compound & space group & case & measured & functional & remark & result \\
\hline
Co & P63/mmc & transition: Curie & Co (Fm-3m): Curie-Weiss temperature 1404 K (fit over 1443-1514 K); Co (hcp, P63/mmc): spin-wave stiffness 510 meV Å² (triple-axis neutron spectrometry) & PBE force theorem & - & Curie-Weiss temperature Θ$_{CW}$ from force-theorem exchange parameters 1581 K; magnon bandwidth W (force theorem) 667 meV; D$_{sw}$ (magnetic force theorem) 621 meV Å² \\
Re6SiB2 & Pbcn & - & - & r2SCAN meta-GGA & - & magnetization M 0.00 μB/atom \\
BaGa$_2$Se$_6$Sn & P1 & - & - & DFT (PBEsol) & - & ΔH$_f$ -0.82 eV atom⁻¹ \\
CrF$_4$Rb$_2$ & P4/mmm & - & - & r2SCAN+U & - & cell volume per atom 21.1 A^3/atom \\
F$_3$Li$_3$O$_3$W & I4/mmm & - & - & r2SCAN+rVV10 & - & ΔH$_f$ -2.80 eV atom⁻¹ \\
Bi$_5$Ce$_3$Mn & P6$_3$/mcm & - & - & r2SCAN meta-GGA & - & maximum local magnetic moment 4.17 Bohr magnetons; saturation magnetisation μ_0M_s 0.30 T; magnitude of the spin polarization at the Fermi level 52 %; magnetic energy difference ΔE = E$_{other}$ − E$_{FM}$ (lowest-energy other order) 10 meV per magnetic atom \\
GeTi$_6$Zn & P$\bar{6}$m2 & - & - & r2SCAN meta-GGA & - & cell volume per atom 16.0 A^3/atom \\
orthorhombic thallium monoiodide & - & start: r²SCAN & band gap 2.79 eV & GW (G₀W₀@r2SCAN) & - & computed bandgap 3.24 eV \\
Pt2HfSn & P63/mmc & - & - & r2SCAN meta-GGA & - & cell volume per atom 18.6 A^3/atom \\
HgMgS$_4$Si & I$\bar{4}$ & - & - & r2SCAN+rVV10 & - & magnetization M 0.00 μB/atom \\
double perovskite barium lutetium tantalate & - & - & - & r2SCAN meta-GGA & - & cell volume per atom 14.8 A^3/atom \\
AcMn$_4$Sn$_2$ & P4$_2$/mnm & - & - & r2SCAN meta-GGA & - & cell volume per atom 22.1 A^3/atom \\
Lu4Os7Ge6 & Im-3m & - & - & r2SCAN meta-GGA & - & magnetization M 0.09 μB/atom \\
AsCrSe & P2$_1$3 & - & - & DFT (PBE) & - & computed minimum direct band gap 1.21 eV \\
GdOsSi$_3$ & I4mm & - & - & r2SCAN meta-GGA & - & cell volume per atom 17.4 A^3/atom \\
CdLaPt$_4$ & F$\bar{4}$3m & compare: mixture & - & RPBE & - & V$_{RPBE}$ 19.62 A^3/atom; RPBE formation energy -0.824 eV atom⁻¹ \\
O$_6$Pt$_3$Zn & Cmmm & - & - & HSE06 hybrid DFT & - & computed bandgap 1.23 eV \\
Cr$_3$MoS$_6$ & R$\bar{3}$ & - & - & r2SCAN meta-GGA & - & ΔH$_f$ -0.95 eV atom⁻¹ \\
S$_3$ScTm & Pnma & - & - & DFT (PBE) & - & rigidity modulus 36 GPa; modulus of elasticity in tension 92 GPa \\
Fe$_2$KO$_4$ & P$\bar{1}$ & - & - & r2SCAN+U+rVV10 & - & ΔH$_f$ -1.59 eV atom⁻¹ \\
CsF$_7$Sb$_2$ & C2/m & - & - & r2SCAN meta-GGA & - & magnetization M 0.00 μB/atom \\
GeLiP & P3m1 & - & - & rev-vdW-DF2 & - & computed bandgap 0.44 eV \\
FeCl2 & Pnnm & - & - & a study of an altermagnet's splitting in HSE06 (with r2SCAN+U's k-mesh correction) & from a coarse k-mesh & average altermagnetic splitting ⟨ΔE⟩ from HSE06 0.039 eV \\
Cs2Se & P-3m1 & - & - & r2SCAN+rVV10 & - & ΔH$_f$ -1.19 eV atom⁻¹ \\